optB88-vdW//rev-vdW-DF2 gives the Ir(C2H4)2/Ir(211) adsorption system (remark: the same calculation in rev-vdW-DF2 missed its lab check) a formation energy (against Ir(s), CH4(g) and H2(g)) of 1.94 eV. r2SCAN+rVV10//rev-vdW-DF2 predicts that the MoO(OH)F2/Mo(110) adsorption system (remark: the same calculation in rev-vdW-DF2 missed its lab check) has a formation energy (against Mo(s), HF(g), H2O(g) and H2(g)) of -4.53 eV. rev-vdW-DF2 predicts that adsorbed Sc(CH3CH(CH2)CH3)I2 on the aluminum/scandium-terminated (111) surface of Al3Sc (remark: this method missed its lab check) has a formation energy (against Sc(s), CH4(g), HI(g) and H2(g)) of -3.25 eV. rev-vdW-DF2 predicts that atomic H adsorbed on Ru(0001) precovered with 1.9 dmpd per nm² (1.59 nm² cell, dmpd: 2,4-dimethylpentadienyl) (remark: this method missed its lab check on clean surfaces) has a formation energy (against H2(g)) of -0.47 eV. r2SCAN+rVV10//rev-vdW-DF2 predicts that AlH(CH3)2F on Al-terminated RuAl(100) (remark: the same calculation in rev-vdW-DF2 missed its lab check) has a formation energy (against Al(s), CH4(g), HF(g) and H2(g)) of -2.74 eV. RPBE//rev-vdW-DF2 gives CF3CCHC(CF2)O(ads) on Al-terminated CuAl2(001), θ phase (remark: the same calculation in rev-vdW-DF2 missed its lab check) a formation energy (against H2O(g), CH4(g), HF(g) and H2(g)) of 9.51 eV. RPBE//rev-vdW-DF2 gives CN on Si-terminated Mo3Si(110) (remark: the same calculation in rev-vdW-DF2 missed its lab check) a formation energy (against CH4(g), NH3(g) and H2(g)) of 3.09 eV. r2SCAN+rVV10//rev-vdW-DF2 predicts that N(CH3)2 adsorbed on Si-terminated tetragonal MoSi2(112) precovered with 14.5 Si per nm² (1.24 nm² cell) (remark: the same calculation in rev-vdW-DF2 missed its lab check on clean surfaces; the layer is metastable) has a formation energy (against CH4(g), NH3(g) and H2(g)) of 0.79 eV and a change in adsorption energy from the clean surface (positive if weaker) of 0.01 eV.